Simulation summary

Calculations on holes in MgTiF6 in R-3 with r2SCAN with spin–orbit coupling (remark: The holes are so heavy that they may hop rather than move in bands, which the calculation assumes) yield a Seebeck coefficient at 600 K (doping 1e+18 per cm³) of 896 μV/K, a Seebeck coefficient at 600 K (doping 1e+19 per cm³) of 698 μV/K, a Seebeck coefficient at 600 K (doping 1e+20 per cm³) of 499 μV/K and a Seebeck coefficient at 600 K (doping 1e+21 per cm³) of 300 μV/K.

Calculations on holes in SrTeS2 in C2/c with r2SCAN with spin–orbit coupling (remark: The undoped crystal's own electrons and holes change the coefficient by 10 μV/K or more up to 10¹⁹ per cm³ at 900 K, and the second set's often at heavier doping and lower temperature too. Those values, of which some even have their sign reversed, hang on the gap, and on giving electrons and holes the same relaxation time. r2SCAN usually makes a gap too narrow. HSE06 gives these bands a gap of 1.45 eV) yield a Seebeck coefficient at 600 K (doping 1e+18 per cm³) of 758 μV/K, a Seebeck coefficient at 600 K (doping 1e+19 per cm³) of 566 μV/K, a Seebeck coefficient at 600 K (doping 1e+20 per cm³) of 368 μV/K and a Seebeck coefficient at 600 K (doping 1e+21 per cm³) of 169 μV/K.

Calculations on hole transport in cubic Mg6ZrS8 in Fm-3m with r2SCAN with spin–orbit coupling yield a Seebeck coefficient at 600 K (doping 1e+18 per cm³) of 734 μV/K, a Seebeck coefficient at 600 K (doping 1e+19 per cm³) of 535 μV/K, a Seebeck coefficient at 600 K (doping 1e+20 per cm³) of 339 μV/K and a Seebeck coefficient at 600 K (doping 1e+21 per cm³) of 156 μV/K.

With HSE06 with spin–orbit coupling, we obtain for electron transport in monoclinic BaAu2GeSe2S2 in C2 a Seebeck coefficient at 600 K (doping 1e+18 per cm³) of -523 μV/K, a Seebeck coefficient at 600 K (doping 1e+19 per cm³) of -327 μV/K, a Seebeck coefficient at 600 K (doping 1e+20 per cm³) of -148 μV/K and a Seebeck coefficient at 600 K (doping 1e+21 per cm³) of -59 μV/K.